Calculated properties

formula, theory, vibrational frequency with the highest IR intensity [cm^-1], integrated IR intensity (strongest peak) [km/mol], combined IR intensity of all vibrational modes [km/mol], highest polar LO phonon frequency [cm^-1]
ferroelectric H2KO4P, r2SCAN, 2457, 3818, 11341, 2638